formula & space group & system & theory & remark & result \\
\hline
monoclinic BeCuGaSe3 & No. 8 & - & r2SCAN meta-GGA & - & computed direct gap Eg,dir 1.037 eV \\
tetragonal Ti3Au & No. 123 & +1% isotropic strain within the (001) plane & EAM (force field) & doubtful: it relaxed to a cell whose proportions differ from the given one's by over 8% & lowest zone-center optical phonon frequency (negative if imaginary) 82.43 1/cm \\
tetragonal ZnInAlS4 & No. 82 & - & r2SCAN+D3(BJ)-ATM & - & computed electronic band gap 2.69 eV \\
cubic Co4Al3Si & No. 229 & - & HSE06 hybrid DFT & doubtful & K0 179 GPa \\
tetragonal SrAgSi & No. 119 & - & HSE06 hybrid DFT & - & E_form -0.30 eV/atom \\
CdI2-type silicon disulfide & - & at 4.5 GPa & r2SCAN+D4 & - & computed direct gap Eg,dir 2.371 eV \\
trigonal Ga2AlBSb4 & No. 156 & +2% (0001) biaxial strain, out-of-plane dimension fixed & rev-vdW-DF2 & - & computed electronic band gap 0.00 eV \\
C49 zirconium disilicide & - & -1.5% [100] uniaxial strain & HSE06 hybrid DFT & - & mean density of states in a window of roughly ±0.2 eV centred on EF 0.204 states/eV per atom; strain energy 2.606 meV per atom; uniaxial tensile stress (negative in compression) -3.459 GPa \\
cubic Pd2AgSn & No. 225 & - & HSE06 hybrid DFT & doubtful: it includes the strain energy of another functional's geometry & E_form -0.53 eV/atom \\
Cs2CaTe2 & Ibam & - & PET-OMAD-S (machine-learned potential) & - & E_form -1.25 eV/atom \\
monoclinic Hg3NI3 & No. 6 & - & AM05 & - & lowest zone-center optical phonon frequency (negative if imaginary) 11.88 1/cm \\
tetragonal ScCo2Ag & No. 123 & - & r2SCAN+rVV10 & - & V/N 14.4 A^3/atom \\
monoclinic Cs2SrZn2Se3S & No. 8 & - & HSE06 hybrid DFT & - & computed electronic band gap 2.77 eV \\
Ti2PtAl3 & Cmmm & - & HISS & - & computed electronic band gap 0.00 eV \\
SnTaNbO6 & Cm & +1% biaxial strain in the (001) plane, other dimensions held & DFT (PBEsol) & - & lowest zone-center optical phonon frequency (negative if imaginary) -75.39 1/cm \\
trigonal GaAlSeS & No. 156 & -3% (0001) biaxial strain, out-of-plane dimension fixed & evGW0@r2SCAN & - & computed direct gap Eg,dir 3.556 eV \\